According to PET-OMat-S (machine-learned potential), ZrZnAgCuSe4 (space group C2) has an energy of mixing ΔE_mix (reference states: Cu2ZnZrSe4 and Ag2ZnZrSe4, both in space group Fmm2) of 1.413 meV per atom.